YAlS3 (Pnma) was studied in r2SCAN+rVV10, where its bulk modulus equals 93 GPa.
Li2La2Pr4Ga (I4/mmm) was studied in DFT (r2SCAN), where its bulk modulus equals 27 GPa.
MgMn(BO3)2 (R-3) was studied in r2SCAN+U, where its bulk modulus equals 161 GPa.
Nb5TcNi2B6 (Cm) was studied in DFT (r2SCAN), where its bulk modulus equals 278 GPa.
Within r2SCAN+rVV10, Cs2ZnHfTe4 (C2/c) is found to have a bulk modulus of 19 GPa.
Within r2SCAN+U, Nd3Ni2TaO9 (P21/c) is found to have a bulk modulus of 165 GPa.
Within DFT (r2SCAN), Ba2GeP4 (I-42d) is found to have a bulk modulus of 49 GPa.
Within DFT (r2SCAN), Fe2Co2NiAl (P-3m1) is found to have a bulk modulus of 183 GPa.